gaseous Mo(Me-amd)2, name: bis(N,N'-dimethylacetamidinato)molybdenum by G0W0@ωB97X-D3(BJ)//ωB97X-D3(BJ) (remark: not checked against measurements) -> binding energy of occupied level 25 counted down from the HOMO, degenerate levels counted once 22.6 eV, binding energy of occupied level 26 counted down from the HOMO, degenerate levels counted once 23.4 eV, binding energy of occupied level 27 counted down from the HOMO, degenerate levels counted once 26.1 eV, binding energy of occupied level 28 counted down from the HOMO, degenerate levels counted once 28.5 eV
gaseous RhFCl2, name: dichlorofluororhodium by G0W0@ωB97X-D3(BJ)//ωB97X-D3(BJ) (remark: not checked against measurements) -> binding energy of occupied level 25 counted down from the HOMO, degenerate levels counted once 25.8 eV, binding energy of occupied level 26 counted down from the HOMO, degenerate levels counted once 35.8 eV
gaseous RhCp(CO)(py), name: carbonyl(cyclopentadienyl)(pyridine)rhodium by G0W0@ωB97X-D3(BJ)//ωB97X-D3(BJ) (remark: not checked against measurements) -> binding energy of occupied level 25 counted down from the HOMO, degenerate levels counted once 22.0 eV, binding energy of occupied level 26 counted down from the HOMO, degenerate levels counted once 24.8 eV, binding energy of occupied level 27 counted down from the HOMO, degenerate levels counted once 25.8 eV, binding energy of occupied level 28 counted down from the HOMO, degenerate levels counted once 26.4 eV, binding energy of occupied level 29 counted down from the HOMO, degenerate levels counted once 29.7 eV, binding energy of occupied level 30 counted down from the HOMO, degenerate levels counted once 32.9 eV
gaseous Hf(OMe)4(py), name: tetramethoxo(pyridine)hafnium by G0W0@ωB97X-D3(BJ)//ωB97X-D3(BJ) (remark: not checked against measurements) -> binding energy of occupied level 25 counted down from the HOMO, degenerate levels counted once 29.6 eV
gaseous Hf(MeCp)(NMe2)2, name: bis(dimethylamido)(methylcyclopentadienyl)hafnium by G0W0@ωB97X-D3(BJ)//ωB97X-D3(BJ) (remark: not checked against measurements) -> binding energy of occupied level 25 counted down from the HOMO, degenerate levels counted once 38.8 eV, binding energy of occupied level 26 counted down from the HOMO, degenerate levels counted once 39.1 eV
gaseous MoO(acac)2, name: bis(acetylacetonato)oxomolybdenum by G0W0@ωB97X-D3(BJ)//ωB97X-D3(BJ) (remark: not checked against measurements) -> binding energy of occupied level 25 counted down from the HOMO, degenerate levels counted once 17.3 eV, binding energy of occupied level 26 counted down from the HOMO, degenerate levels counted once 18.1 eV, binding energy of occupied level 27 counted down from the HOMO, degenerate levels counted once 19.4 eV, binding energy of occupied level 28 counted down from the HOMO, degenerate levels counted once 22.7 eV, binding energy of occupied level 29 counted down from the HOMO, degenerate levels counted once 24.0 eV, binding energy of occupied level 30 counted down from the HOMO, degenerate levels counted once 24.8 eV